Calculated properties

mBEEF predicts that antiperovskite Sc3InN (uniaxially strained by -3% along [111], zero transverse strain) has a calculated bandgap of 0.00 eV.

r²SCAN predicts that Cd3Mn3Se4Te2 in P3m1 (on the lattice of Mg3Mn3Se4Te2) has a calculated bandgap of 0.22 eV.

r2SCAN0 gives the calcium zinc oxide Ca2ZnO3 in Immm a calculated bandgap of 3.71 eV.

HSE06 predicts that the beryllium cadmium zinc sulfide BeCdZn2S4 in R3m has a calculated bandgap of 2.87 eV.

HSE06 predicts that SrGa2S2Se2 in Cccm has a calculated bandgap of 3.25 eV.

DD-r2SCANH predicts that the strontium calcium gold antimonide SrCaAuSb in F-43m (+0.75% strain applied along the [100] axis) has a calculated bandgap of 0.82 eV.

rev-vdW-DF2 gives intermetallic Y5RuAl4 in P4/mmm a calculated bandgap of 0.00 eV.

PBEsol+DMFT gives BaRh2GeAs in I4mm (under biaxial strain of +1.5% in the (001) plane) a calculated bandgap of 0.00 eV.